Computed values

Within hybrid DFT (HSE06), a substitutional Au impurity at the Cu site in Cu2ZnSnSe4 (CZTSe) (I-42m) (1 out of 8) is found to have a calculated ε(lowest unoccupied) − ε(highest occupied) of 0.497 eV.

Within DFT (LDA), HfZr2NbS8 (C2/m) is found to have a N(E) within ~0.4 eV of E_F of 0.305 states/eV per atom.

Within DFT (r2SCAN), the (1 1 0) CsBr2 surface (I4/mmm) (3.4 Å thick film) is found to have a γ_surf of 0.1 J m⁻².

the (1 0 0) CaMnIrGe2 surface (I-4m2) (6.0 Å thick film) was studied in rVV10, where its N(E) within ~0.2 eV of E_F equals 0.537 states/eV per atom, its spin polarization near E_F equals -6.00 % and its largest on-site spin moment equals 3.205 Bohr magnetons.

Within HISS, Ti4AuIn3 (P4/mmm) is found to have a N(E) within ~0.2 eV of E_F of 0.574 states/eV per atom.

Within DFT (r2SCAN), Sc2RuBi (P4/mmm) is found to have a V/N of 21 Å3/atom.

Within hybrid DFT (HSE06), the (0 1 0) Y4N2S2Se surface (C2/m) (3.8 Å thick film) is found to have a calculated minimum direct energy gap of 3.158 eV.

Within DFT (PBEsol), the (1 0 0) LaScRhSi2 surface (I-4m2) (4.2 Å thick film) (remark: doubtful) is found to have a N(E) within ~0.2 eV of E_F of 0.771 states/eV per atom.

the (0 1 0) Sr3Al2Sn4 surface (C2/m) (6.8 Å thick film) was studied in DFT (PBEsol), where its γ_surf equals 0.7 J m⁻².

Rh6Al2B (Fm-3m) was studied in hybrid DFT (HSE06), where its N(E) within ~0.2 eV of E_F equals 0.461 states/eV per atom.

Within DFT (r2SCAN), the (1 0 0) CaPtAuAl2 surface (P4/nmm) (6.4 Å thick film) is found to have a γ_surf of 1.1 J m⁻².

Within DFT (r2SCAN), the (1 1 0) AgCu6 surface (Immm) (10.5 Å thick film) is found to have an average nearest-neighbor distance of 2.511 Å, a geometric slab thickness excluding atomic radii of 8.813 Å and a shortest interatomic distance of 2.469 Å.

A neutral Ta vacancy (next to 2 Mo and 6 Ta) in Ta7Mo (Im-3m) (supercell of 32 atoms) was studied in DFT (r2SCAN), where its N(E) within ~0.4 eV of E_F equals 1.031 states/eV per atom.

the (10-10) La3Ir2PtSn3 surface (P-62m) (6.5 Å thick film) was studied in r²SCAN+SOC, where its N(E) within ~0.2 eV of E_F equals 0.564 states/eV per atom.

A substitutional S impurity at the At site (site 3 of 3) in TaAt4 (C2/m) (1 out of 24) was studied in PET-MAD-S 1.6+D3(BJ) (machine-learned potential), where its energy of substitution equals 0.0 eV.

Within hybrid DFT (HSE06), LaBiIn2O6 (Pmn21) is found to have a V/N of 14 Å3/atom.

Within DFT (PBEsol), a substitutional Hf impurity at the Ta site (14-fold site) in Ta8V (I4/mmm) (1 out of 24) is found to have a N(E) within ~0.4 eV of E_F of 1.372 states/eV per atom.

Within hybrid DFT (HSE06), the (10-10) Pd6InBi2 surface (P-62m) (19.5 Å thick film) is found to have a calculated bandgap energy of 0.0 eV.

BaHfV2O8 (P-3m1) was studied in hybrid DFT (HSE06), where its heat of formation equals -3.0 eV/atom.

Within DFT (r2SCAN), a neutral Au vacancy in YAuBi2 (C2/m) (supercell of 32 atoms) is found to have an average outward displacement of the defect's nearest neighbors of -0.045 Å and a largest host-atom relaxation distance of 0.166 Å.

Within PBEsol+D3(BJ), the (11-20) surface of Mg2HgZnS4 (P3m1) (4.0 Å film) (remark: doubtful: it includes the strain energy of another functional's geometry) is found to have a γ_surf of 0.6 J m⁻².

Within hybrid DFT (HSE06), CaN6 (Fddd) is found to have a bulk elastic modulus of 47 GPa. In experiments on it, the bulk modulus is 31 GPa.

Within hybrid DFT (HSE06), IrPd3As8 (R-3) is found to have a N(E) within ~0.4 eV of E_F of 0.272 states/eV per atom.

Within DFT (PBEsol), a substitutional Sn impurity at the Fe site (next to 8 Fe) in D03 triiron silicide (1 out of 24) is found to have an energy of substitution of 2.0 eV.